Computed values

crystal, space group, functional, bulk modulus [GPa]
W6Pb2GeP3, Cmm2, PBEsol, 154
rhombohedral HgGeO3, R-3c, PBEsol, 191